{"compound": "SrScIn", "system": "(100) film, about 7 Å thick (on the ordered crystal's own axes), with Al for the outermost In", "method": "HSEsol", "calculated band-gap energy [eV]": 0.00}
{"compound": "RhPd4", "space_group": "R-3m", "system": "(10-11) facet, 4.7 Å film", "method": "GAM", "calculated band-gap energy [eV]": 0.00}
{"compound": "MoW5Si2", "space_group": "P-4m2", "method": "HSE06 hybrid DFT", "calculated band-gap energy [eV]": 0.00}
{"compound": "Be2Re", "space_group": "P63/mmc", "system": "(10-10) surface, 11.3 Å film", "method": "DFT (PBEsol)", "calculated band-gap energy [eV]": 0.00}
{"compound": "AuAsO3", "space_group": "C2/m", "system": "(100) facet, 7.3 Å film", "method": "HISS+SOC", "calculated band-gap energy [eV]": 1.61}
{"compound": "LaAuS2", "space_group": "C2/m", "system": "(010) facet, 9.2 Å film", "method": "r2SCAN meta-GGA", "calculated band-gap energy [eV]": 1.93}
{"compound": "Sr2Ca2MgIn3", "space_group": "R3m", "method": "HSE06 hybrid DFT", "calculated band-gap energy [eV]": 0.00}
{"compound": "H3CdSI3", "space_group": "P1", "system": "sheet, 4 layers", "method": "r²SCAN+rVV10", "calculated band-gap energy [eV]": 1.59}
{"compound": "Zr2RuGa3", "space_group": "P63/mmc", "method": "HSE06 hybrid DFT", "calculated band-gap energy [eV]": 0.00}
{"compound": "Cu2Te", "space_group": "Cmcm", "system": "sheet, 2 layers", "method": "HSE06+D3(BJ)", "calculated band-gap energy [eV]": 0.00, "experimental value": "bulk Cu2Te (phase not stated): optical gap = 1.08 eV"}
{"compound": "WRu3", "space_group": "I4/mmm", "system": "(100) facet, 9.5 Å film", "method": "optB88-vdW", "calculated band-gap energy [eV]": 0.00}
{"compound": "Nb4W3Mo2", "space_group": "P-3m1", "system": "(10-10) facet, 15.6 Å film", "method": "HSE12s", "calculated band-gap energy [eV]": 0.00}